ordered Mg2CuSn0.5Ge0.5 (P-6m2, No. 187) by PET-MAD-S 1.6 (machine-learned potential) → formation enthalpy -0.03 eV per atom
Ti6Ga2C (P-62m, No. 189) by PBEsol → formation enthalpy -0.49 eV per atom
ordered ScAl0.5Ga0.5 (P4/mmm, No. 123) by SG4 → formation enthalpy -0.55 eV per atom
SrO4Br2 (Ccce, No. 68) by MACE-MPA-0+D3(BJ) (machine-learned potential) → formation enthalpy -1.13 eV per atom
BaAlGaTe4 (P-42m, No. 111) by LDA (remark: doubtful: it includes the strain energy of another functional's geometry) → formation enthalpy -0.79 eV per atom
La4Pt2Cu3Ag3 (Fmm2, No. 42) by r2SCAN+rVV10 → formation enthalpy -0.48 eV per atom
CdPb2S3 (Immm, No. 71) by LAK (remark: doubtful: it includes the strain energy of another functional's geometry) → formation enthalpy -0.77 eV per atom
Au2MgSiTe4 (I-4, No. 82) by optB88-vdW → formation enthalpy -0.18 eV per atom
double perovskite Cs2NaLuBr6 by HSE06 → formation enthalpy -2.04 eV per atom
AgPdIn2Bi2 (F222) by HSE06 → formation enthalpy -0.16 eV per atom
MgB2C2 (I4/mcm, No. 140) by LDA → formation enthalpy -0.02 eV per atom
W2RuPt (P4/mmm, No. 123) by LDA → formation enthalpy -0.19 eV per atom
ordered Ta0.5Nb0.5WC (Pm, No. 6) by OFR2 (remark: doubtful: it includes the strain energy of another functional's geometry) → formation enthalpy -0.36 eV per atom
ZrPtGe (F-43m, No. 216) by AM05 (remark: doubtful: it includes the strain energy of another functional's geometry) → formation enthalpy -0.99 eV per atom
LaIrSn3 (I4mm) by vdW-DF-C09 → formation enthalpy -0.54 eV per atom
LaRhAu2 (I4/mmm, No. 139) by PBEsol → formation enthalpy -0.56 eV per atom